DFT results

r2SCAN predicts that cobalt disilicide (space group Fm3̄m, cubic) (fluorite-type structure, in shear on (111) along [1-10], other stresses relaxed) (remark: past the first instability in r2SCAN) has a lowest phonon frequency (over a small supercell's wavevectors without the translations, negative if imaginary, at 14% shear strain) of -2.59 THz, a lowest phonon frequency (over a small supercell's wavevectors without the translations, negative if imaginary, at 21% shear strain) of -4.64 THz and a lowest phonon frequency (over a small supercell's wavevectors without the translations, negative if imaginary, at 35% shear strain) of -5.34 THz.
r2SCAN gives zinc sulphide (space group P6₃mc, hexagonal) (wurtzite structure, in tension along [2-1-10], other stresses relaxed) a lowest phonon frequency (over a small supercell's wavevectors without the translations, negative if imaginary, at 22.5% tensile strain) of 0.85 THz.
r2SCAN gives tantalum nitride (space group P6̄m2, hexagonal) (WC-type structure, in shear on (11-20) along [0001], other stresses relaxed) a lowest phonon frequency (over a small supercell's wavevectors without the translations, negative if imaginary, at 14% shear strain) of 3.81 THz.
r2SCAN predicts that trimolybdenum silicide (space group Pm3̄n, cubic) (Cr3Si-type structure, in shear on (001) along [110], other stresses relaxed) has a lowest phonon frequency (over a small supercell's wavevectors without the translations, negative if imaginary, at 24.5% shear strain) of 2.38 THz.
r2SCAN gives zirconium nitride (space group Fm3̄m, cubic) (in biaxial tension in (110), equal strains in the plane, free along its normal) a lowest phonon frequency (over a small supercell's wavevectors without the translations, negative if imaginary, at 8% biaxial strain) of 1.56 THz.
r²SCAN+rVV10 gives Sb2Te3 (space group R-3m) (tetradymite structure, in tension along [10-10], other stresses relaxed) a lowest phonon frequency (over a small supercell's wavevectors without the translations, negative if imaginary, at 5% tensile strain) of 0.59 THz.
r2SCAN gives tantalum disilicide (space group P6₂22, hexagonal) (C40 structure, in tension along [0001], other stresses relaxed) (remark: past the first instability in r2SCAN) a lowest phonon frequency (over a small supercell's wavevectors without the translations, negative if imaginary, at 17.5% tensile strain) of -2.39 THz.
r2SCAN predicts that Ta (space group Im-3m) (in shear on (123) along [-1-11], other stresses relaxed) has a lowest phonon frequency (over a small supercell's wavevectors without the translations, negative if imaginary, at 10.5% shear strain) of 1.25 THz and a lowest phonon frequency (over a small supercell's wavevectors without the translations, negative if imaginary, at 14% shear strain) of 0.69 THz.
r2SCAN predicts that aluminum arsenide (space group F4̄3m, cubic) (in shear on (111) along [-1-12], other stresses relaxed) (remark: past the first instability in r2SCAN) has a lowest phonon frequency (over a small supercell's wavevectors without the translations, negative if imaginary, at 31.5% shear strain) of -0.59 THz.
r2SCAN gives platinum dialuminide (space group Fm3̄m, cubic) (fluorite-type structure, under a constant hydrostatic pressure of 8 GPa, in shear on (001) along [110], other stresses relaxed, stress and strain counted from the hydrostatic state) (remark: past the first instability in r2SCAN) a lowest phonon frequency (over a small supercell's wavevectors without the translations, negative if imaginary, at 10.5% shear strain) of -1.10 THz, a lowest phonon frequency (over a small supercell's wavevectors without the translations, negative if imaginary, at 14% shear strain) of -1.77 THz, a lowest phonon frequency (over a small supercell's wavevectors without the translations, negative if imaginary, at 21% shear strain) of -2.46 THz and a lowest phonon frequency (over a small supercell's wavevectors without the translations, negative if imaginary, at 30.5% shear strain) of -2.85 THz.
r2SCAN gives germanium telluride (space group R3m, rhombohedral) (polar rhombohedral structure, in compression along [10-10], other stresses relaxed) (remark: past the first instability in r2SCAN) a lowest phonon frequency (over a small supercell's wavevectors without the translations, negative if imaginary, at 10% compressive strain) of -0.96 THz, a lowest phonon frequency (over a small supercell's wavevectors without the translations, negative if imaginary, at 16% compressive strain) of -1.34 THz and a lowest phonon frequency (over a small supercell's wavevectors without the translations, negative if imaginary, at 21% compressive strain) of -1.59 THz.
r2SCAN gives cadmium telluride (space group F4̄3m, cubic) (in biaxial tension in (111), equal strains in the plane, free along its normal) a lowest phonon frequency (over a small supercell's wavevectors without the translations, negative if imaginary, at 10% biaxial strain) of 0.97 THz and a lowest phonon frequency (over a small supercell's wavevectors without the translations, negative if imaginary, at 14% biaxial strain) of 0.30 THz.
r2SCAN gives tin dioxide (space group P4₂/mnm, tetragonal) (rutile-type structure, in tension along [110], other stresses relaxed) a lowest phonon frequency (over a small supercell's wavevectors without the translations, negative if imaginary, at 7.5% tensile strain) of 1.91 THz.
r2SCAN predicts that NaCl (space group Fm-3m) (in tension along [111], other stresses relaxed) has a lowest phonon frequency (over a small supercell's wavevectors without the translations, negative if imaginary, at 17.5% tensile strain) of 2.08 THz.
r2SCAN gives titanium trialuminide (space group I4/mmm, tetragonal) (D022 structure, in tension along [001], other stresses relaxed) a lowest phonon frequency (over a small supercell's wavevectors without the translations, negative if imaginary, at 15% tensile strain) of 2.09 THz and a lowest phonon frequency (over a small supercell's wavevectors without the translations, negative if imaginary, at 20% tensile strain) of 0.39 THz.
r2SCAN gives ZrSi2 (space group Cmcm) (C49 structure, axes c < a < b, in shear on (100) along [001], other stresses relaxed) a lowest phonon frequency (over a small supercell's wavevectors without the translations, negative if imaginary, at 7% shear strain) of 3.65 THz and a lowest phonon frequency (over a small supercell's wavevectors without the translations, negative if imaginary, at 10.5% shear strain) of 2.46 THz.